Computed values

[r²SCAN] InLa4 (I4/m, tetragonal): bare Drude plasma energy = 3.27 eV, minimum unscreened plasma energy over polarizations = 2.93 eV, first (lowest) plasmon energy = 10.25 eV, plasmonic FOM (−Re ε/Im ε) at 633 nm = 0.52, solar energy absorption of an opaque layer = 31 %, visible transmittance T_vis at a film thickness of 10 nm = 18 %